ordered BaHf₀.₅Ti₀.₅RhP₂ (C222) was studied in r²SCAN+SOC, where its density of states within about 0.4 eV of the Fermi level equals 0.410 states/eV per atom.
NbSSe (P3m1) was studied in LDA, where its density of states within about 0.4 eV of the Fermi level equals 0.732 states/eV per atom.
Within PBEsol+SOC, FeMn₂Ni₄Pt₂ (Immm) (remark: not the ground state) is found to have a density of states within about 0.4 eV of the Fermi level of 1.368 states/eV per atom, a largest spin moment on one atom of 2.879 μB and a largest orbital moment on one atom, in size of 0.067 μB.
Within AM05, CrPdFeNi3 (R3m) (remark: not the ground state) is found to have a density of states within about 0.4 eV of the Fermi level of 1.558 states/eV per atom, a spin polarisation near the Fermi level of 11.01 % and a largest spin moment on one atom of 2.844 μB.